DFT results

fragmentation of adsorbed Al(CH2CHCH2)(C2H5)2 into Al(CH2CHCH2)(C2H5) and C2H5 adspecies on Al-terminated Ni2Al3(10-11)
functional: rev-vdW-DF2
remark: the barrier may be too low, as DFT didn't follow the whole path
Al-C distance in the transition state (breaking bond): 2.57 Å
magnitude of the transition state's imaginary frequency (rigid slab): 48 cm-1
net Bader charge on the adsorbate in the transition state: -2.24 e
zero-point correction to the forward barrier: -0.02 eV